Computed values

Q: What does r2SCAN ΔSCF give for an In atom (neighbours O at 2.12, 2.15, 2.19, 2.21, 2.32 and 2.37 Å; nearest metal Zn at 2.99 Å) in amorphous In-Zn mixed oxide with a molar In-to-Zn ratio of 5:1 (melt-quench model no. 4, without defects) (remark: not checked against measurements; a learned potential made the glass)?
A: The E_B(In 3d) − ⟨E_B(In 3d, defect-free film)⟩ is 0.08 eV.

Q: What does HSE06 ΔSCF on r2SCAN geometries give for an In atom (with a share of the trapped electrons; neighbours O at 2.15, 2.17, 2.35 and 2.47 Å; nearest metal Zn at 2.82 Å; 6.72 Å from the defect) at interstitial H (charge -1; as a hydroxyl; nearest metals Zn at 2.5 Å, In at 2.5 Å, Zn at 2.5 Å, In at 2.9 Å and Zn at 3.1 Å) in amorphous In-Zn mixed oxide with a molar In-to-Zn ratio of 2:1 (remark: not checked against measurements; a learned potential made the glass; it may ionize in a larger cell; metals trap two of the electrons, and in HSE06 such forms are almost never as stable as charge +1; without the cell's charged background, about 0.2 eV higher per unit of positive charge)?
A: The E_B(In 3d) − ⟨E_B(In 3d, defect-free film)⟩ is -0.82 eV.

Task: estimate the LAK ΔSCF on r2SCAN geometries result for an In atom (with a share of the trapped electrons; neighbours O at 2.10, 2.15 and 2.34 Å; nearest metal In at 2.91 Å; 3.73 Å from the defect) at interstitial H (charge -1; as a hydroxyl; nearest metals Zn at 2.4 Å, In at 2.5 Å, Zn at 2.6 Å, In at 2.7 Å and Zn at 2.7 Å) in amorphous In-Zn oxide (In:Zn = 1:2) (remark: not checked against measurements; a learned potential made the glass; it may ionize in a larger cell; metals trap two of the electrons, and in HSE06 such forms are almost never as stable as charge +1; without the cell's charged background, about 0.2 eV higher per unit of positive charge).
Answer: E_B(In 3d) − ⟨E_B(In 3d, defect-free film)⟩ -0.32 eV

Task: estimate the LAK ΔSCF on r2SCAN geometries result for an In atom (with a share of the trapped electrons; neighbours O at 2.07, 2.18, 2.34 and 2.47 Å; nearest metal Ga at 2.64 Å; 1.81 Å from the defect) at an O vacancy (charge 0; the missing O was bonded to 1 In, 1 Ga and 1 Zn; nearest metals Ga at 1.5 Å, In at 1.8 Å, Zn at 2.5 Å, Ga at 3.3 Å and Ga at 3.5 Å) in amorphous In-Ga-Zn oxide (In:Ga:Zn = 1:4:1) (remark: not checked against measurements; a learned potential made the glass).
Answer: E_B(In 3d) − ⟨E_B(In 3d, defect-free film)⟩ -0.45 eV

Q: What does LAK ΔSCF on r2SCAN geometries give for an In atom (neighbours O at 2.08, 2.10, 2.17 and 2.27 Å; H at 1.81 Å; nearest metal Zn at 3.22 Å; 1.81 Å from the defect) at an O vacancy holding two H (charge +2; as one H on metal and a hydroxyl; the missing O was bonded to 1 In and 3 Zn; nearest metals In at 1.9 Å, Zn at 2.2 Å, Zn at 2.2 Å, Zn at 2.3 Å and In at 3.3 Å) in amorphous In-Zn oxide (In:Zn = 1:3) (remark: not checked against measurements; a learned potential made the glass; without the cell's charged background, about 0.2 eV higher per unit of positive charge)?
A: The E_B(In 3d) − ⟨E_B(In 3d, defect-free film)⟩ is 0.32 eV.

Task: estimate the r2SCAN ΔSCF result for an In atom (with a share of the trapped electrons; neighbours O at 2.11, 2.20, 2.21 and 2.27 Å; nearest metal In at 3.02 Å; 3.26 Å from the defect) at interstitial H (charge -1; as a hydroxyl; nearest metals Zn at 2.4 Å, Zn at 2.5 Å, Ga at 2.9 Å, Ga at 3.2 Å and In at 3.3 Å) in amorphous oxide with a metal composition of In:Ga:Zn = 3:1:2 (remark: not checked against measurements; a learned potential made the glass; it may ionize in a larger cell; metals trap two of the electrons, and in HSE06 such forms are almost never as stable as charge +1; includes a lasting rearrangement of the glass; without the cell's charged background, about 0.2 eV higher per unit of positive charge).
Answer: E_B(In 3d) − ⟨E_B(In 3d, defect-free film)⟩ -0.44 eV

Q: What does LAK ΔSCF on r2SCAN geometries give for an In atom (neighbours O at 2.06, 2.16, 2.19 and 2.25 Å; H at 1.76 Å; nearest metal Zn at 3.12 Å; 1.76 Å from the defect) at interstitial H (charge -1; as H on metal; nearest metals In at 1.8 Å, In at 2.8 Å, Zn at 2.9 Å, Ga at 3.2 Å and In at 3.2 Å) in amorphous oxide with a metal composition of In:Ga:Zn = 10:1:1 (remark: not checked against measurements; a learned potential made the glass; usually not the lowest form at this charge; includes a lasting rearrangement of the glass; without the cell's charged background, about 0.2 eV higher per unit of positive charge)?
A: The E_B(In 3d) − ⟨E_B(In 3d, defect-free film)⟩ is 0.01 eV.

Q: What does r2SCAN ΔSCF give for an In atom (with a share of the trapped electrons; neighbours O at 2.06, 2.12, 2.18 and 2.38 Å; nearest metal In at 2.71 Å; 3.91 Å from the defect) at interstitial H (charge -1; as a hydroxyl; nearest metals In at 2.4 Å, Ga at 2.6 Å, In at 2.6 Å, In at 2.7 Å and In at 2.8 Å) in amorphous In-Ga mixed oxide with a molar In-to-Ga ratio of 3:1 (remark: not checked against measurements; a learned potential made the glass; it may ionize in a larger cell; metals trap two of the electrons, and in HSE06 such forms are almost never as stable as charge +1; without the cell's charged background, about 0.2 eV higher per unit of positive charge)?
A: The E_B(In 3d) − ⟨E_B(In 3d, defect-free film)⟩ is -0.85 eV.